When the molybdenum interstitial in wurtzite CdS in P63mc, No. 186 is calculated with r²SCAN+rVV10 (remark: this charge state isn't settled), the dNN(Mo–S) at q = +2 is 2.62 Å.